DFT results

1. (0001) surface of β-Si<sub>3</sub>N<sub>4</sub> with NH<sub>2</sub> and NH coverages of 6.0 and 6.0 nm⁻², surface N atom (bonded to 2 H and Si, and to Hf of the adsorbate; 0.2 Å above the adsorbate-free surface's top heavy atom) beside the adsorbed product of the step N-H* + Hf(OtBu)4 → N-Hf(OtBu)3* + tBuOH, coverage = 0.67/nm2: r2SCAN+rVV10 (remark: the product may have lower forms) shortest bond length N-H 1.01 Å, longest bond length N-H 1.02 Å, bond length N-Si 1.76 Å, bond length N-Hf (to the adsorbate) 2.61 Å
2. surface-hydroxylated m-HfO<sub>2</sub>(-111) (2.3 OH_t and 2.3 OH_br per nm²), N atom (bonded to 3 H, and to Hf of the surface; donating an H bond to O) of intact adsorbed NH3, coverage = 0.76/nm2: r2SCAN+rVV10 shortest bond length N-H 1.01 Å, longest bond length N-H 1.03 Å, bond length N-Hf (to the surface) 2.35 Å, hydrogen-bond length from H to its acceptor (donated to O) 1.91 Å, height above the adsorbate-free surface's top heavy atom 0.5 Å